Computed values

formula	space group	system	method	result	lab value
N₃S₄Br	P2₁/m	-	r2SCAN+D4	density 2.26 g/cm³	-
Cu4SnP10	R3m	-	r²SCAN	density 4.18 g/cm³; energy above competing phases -24 meV/atom; cohesive energy 3.69 eV/atom	-
MgMnFe4O8	C2/m	-	r2SCAN+U	density 4.76 g/cm³; energy above competing phases 14 meV/atom	-
potassium palladium molybdenum fluoride (KPdMoF₆)	P4/nmm	-	r2SCAN+U	density 3.95 g/cm³; energy above competing phases 157 meV/atom	-
NiMnSe2	Pmma	-	r²SCAN	density 6.28 g/cm³; energy above competing phases 39 meV/atom; cohesive energy 3.84 eV/atom	-
NbSBr	F-43m	no spin	r2SCAN+rVV10	density 5.12 g/cm³; cohesive energy 5.01 eV/atom; states at Fermi level 0.984 per eV per atom	-
yttrium platinum telluride (Y₂PtTe₂)	R3̄m	-	GGA-PBE	density 6.36 g/cm³; energy above competing phases 305 meV/atom; cohesive energy 4.80 eV/atom; states at Fermi level 0.10 per eV per atom	-
Eu₂C₆HS	R3m	-	r²SCAN	density 5.20 g/cm³; energy above competing phases 25 meV/atom; cohesive energy 6.15 eV/atom; states at Fermi level 0.19 per eV per atom	-
iron oxide (Fe₂O₃)	C2/c	-	r2SCAN+U	density 4.97 g/cm³	Fe2O3 (haematite (α), R-3c): density = 5.3 g/cm³
cobalt fluoride (CoF₂)	Pa3̄	-	r2SCAN+U	density 5.00 g/cm³; energy above competing phases 25 meV/atom	CoF2 (P42/mnm): density = 4.46 g/cm³ (298 K)
RhSeI	P6₃mc	-	rev-vdW-DF2	density 7.00 g/cm³; energy above competing phases 58 meV/atom	-
Mn2TaMoO6	R3	-	r2SCAN+U	density 6.86 g/cm³; energy above competing phases 6 meV/atom	-
Ge3As3Te2	R-3m	-	r2SCAN+rVV10	density 5.72 g/cm³; energy above competing phases 38 meV/atom; cohesive energy 3.32 eV/atom; states at Fermi level 0.07 per eV per atom	-
Co₃PdPtCu intermetallic	C2	-	r²SCAN	density 11.86 g/cm³; cohesive energy 4.63 eV/atom; states at Fermi level 0.653 per eV per atom	-
copper zinc manganese selenide (Cu₂ZnMn₂Se₄)	Fmm2	-	r²SCAN	density 5.37 g/cm³; energy above competing phases 63 meV/atom; cohesive energy 3.47 eV/atom	-
theta-TaN	-	-	GGA-PBE	density 14.82 g/cm³; cohesive energy 7.84 eV/atom; states at Fermi level 0.03 per eV per atom	TaN (hexagonal, P-62m): cohesive energy = 7.8 eV per atom (atomization enthalpy at 298 K, thermochemical cycle); TaN (phase not stated): density = 13.7 g/cm³ (bulk)